crystal; case; functional; remark; TS energy shift, covered minus clean surface, gas-referenced [eV]
reaction Ru(cymene)(tmm)* → Ru(cyclo[C(C(CH3)2)CHCHC(CH3)CHCH])(tmm)* + H* on Ru(0001) precovered with 7.5 NH per nm²; 1.59 nm² cell, cymene: p-cymene, tmm: trimethylenemethane; rev-vdW-DF2; "this method missed its lab check on clean surfaces' barriers; the layer has a lower arrangement that the search missed; it binds differently on the clean surface"; 1.63
surface reaction H2O(ads) → OH(ads) + H(ads) on Cp-covered Rh(111) (1.9 Cp nm⁻²); cell cross-section 1.57 nm^2; r2SCAN+rVV10//rev-vdW-DF2; "the same calculation in rev-vdW-DF2 missed its lab check on clean surfaces' barriers; the slab's lower magnetic state isn't used; it binds differently on the clean surface; the clean surface's cell may differ in width"; -0.08
the reaction Mo((CH3)3CN)2(N(CH3)2)2* → Mo((CH3)3CN)(N(CH3)2)2* + (CH3)3CN* on Mo(321) precovered with 7.8 O per nm²; 1.67 nm² cell; RPBE//rev-vdW-DF2; the clean surface's value is doubtful; 1.88